Computed values

| compound | symmetry | case | functional | remark | result |
|---|---|---|---|---|---|
| the gas-phase insertion AlH(CH3)2 + SiF2 → Al(SiHF2)(CH3)2 | - | - | CCSD(T)//ωB97X-D3(BJ) | - | ΔH_r(T = 298 K) -118.9 kJ/mol |
| gas-phase reaction SeHCl → SeH + Cl | - | - | a collision-limit estimate on ωB97M-V//PBE0-D3(BJ) | not checked against measurements | upper-limit estimate of log10(k_∞ / s⁻¹) at T = 200 °C -11.8; upper-limit estimate of log10(k_∞ / s⁻¹) at T = 300 °C -7.1; upper-limit estimate of log10(k_∞ / s⁻¹) at T = 400 °C -3.7 |
| amorphous InGaZnO4 with a low mass density of 5.24 g cm⁻³ | - | hydroxyl's O at interstitial H (charge -1; with two electrons trapped on metals) | LAK ΔSCF on r2SCAN geometries | a learned potential made the glass; without the cell's charged background, about 0.2 eV higher per unit of positive charge; some sites may ionize in a larger cell; some sites aren't minima in HSE06; most sites include a lasting rearrangement of the glass; most sites are probably less stable than at charge +1 | chemical shift of the O 1s binding energy with respect to its average in the defect-free film, averaged over the 6 O atoms bound to 1 In and 1 Ga 1.07 eV; chemical shift of the O 1s binding energy with respect to its average in the defect-free film, averaged over the 6 O atoms bound to 1 In and 1 Zn 0.80 eV; chemical shift of the O 1s binding energy with respect to its average in the defect-free film, averaged over the 3 O atoms bound to 1 In and 2 Zn 1.24 eV |
| gaseous iodoethane (EtI) | - | C atom (bonded to 2 H, C and I), isolated gas-phase molecule | PBEsol ΔSCF on r2SCAN+rVV10 geometries | - | binding energy E_b of the carbon 1s level with respect to the vacuum level on a scale anchored to one measured peak 291.66 eV; C 1s CLS relative to C coordinated to 4 H in an isolated CH4 molecule 0.82 eV |
| reaction Ru(tmm)(CO)3* → Ru(tmm)(CO)2* + CO* on Ru(0001) precovered with 1.9 tmm per nm² | - | 1.59 nm² cell, tmm: trimethylenemethane | harmonic transition-state theory on rev-vdW-DF2 | this method missed its lab check on clean surfaces' barriers; may be too fast, as any rise to the separated fragments isn't counted | log10 of the rate constant of the forward reaction in s⁻¹ at 200 °C 11.4; log10 of the rate constant of the forward reaction in s⁻¹ at 300 °C 11.7; log10 of the rate constant of the forward reaction in s⁻¹ at 400 °C 11.8; log10 of the reactive sticking probability at 300 °C, assuming no blocking by the layer 0.0 |
| amorphous ternary oxide containing indium and zinc in a mole ratio of 5 to 1 | - | O atom (bonded to 4 In; 3.97 Å from the defect) (the lower in coupling of 2 such) at an O vacancy (charge +2; the missing O was bonded to 4 In; nearest metals In at 2.1 Å, In at 2.2 Å, In at 2.3 Å, In at 2.3 Å and In at 3.4 Å) | LAK on r2SCAN geometries | such values missed their lab check; a learned potential made the glass; includes a lasting rearrangement of the glass | ¹⁷O C_Q -0.99 MHz |
| breakdown of CHCHCHCH already adsorbed on N/Ti-terminated TiN(100) into CHCHCH* and CH* | - | - | harmonic transition-state theory on RPBE//rev-vdW-DF2 | - | log10 of the rate constant of the forward reaction in s⁻¹ at 200 °C -13.5; log10 of the rate constant of the forward reaction in s⁻¹ at 300 °C -9.1; log10 of the rate constant of the forward reaction in s⁻¹ at 400 °C -6.0; log10 of the reverse rate coefficient in s⁻¹ per surface site at 300 °C, for unit coverages of the reacting species 5.3 |
| reaction Ni(CH2CHCH2)(Cp)* → Ni(CH2CCH2)(Cp)* + H* on Ni-terminated δ-Ni2Si(100) (axes b < a < c) | - | - | r2SCAN+rVV10//rev-vdW-DF2 | the same calculation in rev-vdW-DF2 missed its lab check; the barrier may be too low, as DFT didn't follow the whole path; DFT didn't follow the whole path | activation energy (E_a) relative to the adsorbed reactant state 1.52 eV; E_a,app (from the gas-phase reactant) -2.04 eV |
| reaction Ir(MeCp)(cod)* → Ir(cyclo[CCH2CH2CHCHCH2CH2CH])(MeCp)* + H* on Ir(111) | - | cod: 1,5-cyclooctadiene | harmonic transition-state theory on optB88-vdW//rev-vdW-DF2 | the same calculation in rev-vdW-DF2 missed its lab check on barriers; no saddle was found on the path | log10 of the rate constant of the forward reaction in s⁻¹ at 200 °C 7.5; log10 of the rate constant of the forward reaction in s⁻¹ at 300 °C 8.3; log10 of the rate constant of the forward reaction in s⁻¹ at 400 °C 8.9; log10 of the reverse rate coefficient in s⁻¹ per surface site at 300 °C, for unit coverages of the reacting species -12.4; log10 of the fraction of gas-phase collisions with the surface that lead to reaction at 300 °C 0.0 |
| O₂Ge≡Ge• centre near the GeO2/Ge(001) interface, model 2 | - | at a depth of 1.2 Å in amorphous GeO2 from interface 1 | TASK | one site in one model; the same calculation in HSE06 missed its lab check | U_eff (q = 0) 0.07 eV |
| the gas-phase reaction AuMe3(NMe3) → AuMe3 + NMe3 | - | - | PBE0-D3(BJ) | this method missed its lab check | BDE_298 111.9 kJ/mol; reaction entropy at 298 K and 1 bar 178 J/(mol K) |
| AlH(1,1,1,5,5,5-hexafluoro-2,4-pentanedionate) on the Rh(111) surface | - | hfac: hexafluoroacetylacetonate | rev-vdW-DF2 | - | shortest Al-Rh distance (adsorbate Al, surface Rh) 2.47 angstrom; shortest H-Rh distance (adsorbate H, surface Rh) 1.68 angstrom; shortest O-Rh distance (adsorbate O, surface Rh) 2.18 angstrom; shortest C-Rh distance (adsorbate C, surface Rh) 2.14 angstrom; intramolecular Al–H bond length of the adsorbed species 1.86 angstrom; maximum Al–O bond distance in the adsorbate 1.85 angstrom |
| ferroelectric lithium niobate | R3c | zinc at the niobium position (Zn_Nb) | DD-RSH-CAM | this charge state isn't settled | shortest Zn–O separation, defect charge -4 2.00 angstrom; off-center displacement of Zn (charge state -4) 0.01 angstrom; shortest Zn–O separation, defect charge -5 2.00 angstrom; off-center displacement of Zn (charge state -5) 0.02 angstrom |
| gaseous c-Si6H12⁻ | - | doublet, anion of: cyclohexasilane | ωB97X-D3(BJ) | - | Si-H bond length (min.) 1.495 angstrom; longest bonded Si–H distance 1.528 angstrom; minimum bond length d_min(Si–Si) 2.327 angstrom; length of the longest silicon–silicon bond 2.411 angstrom |
| gaseous Fe(CO)2(NO)2 | - | name: dicarbonyldinitrosyliron | ωB97M-V without VV10//ωB97X-D3(BJ) | not checked against measurements; spin-contaminated | α_iso (static, electronic) 14.5 Å^3 |
| gas-phase reaction SiF(NMe2)3 → Si(NMe2)3 + F | - | - | a collision-limit estimate on PBE0-D3(BJ) | not checked against measurements | upper-limit estimate of log10(k_∞ / s⁻¹) at T = 200 °C -54.2; upper-limit estimate of log10(k_∞ / s⁻¹) at T = 300 °C -41.6; upper-limit estimate of log10(k_∞ / s⁻¹) at T = 400 °C -32.8 |